monoclinic Se₃Y₂ [C2/m, No. 12], -1.5% biaxial strain in the (001) plane by GGA-PBEsol → calculated Eg 0.96 eV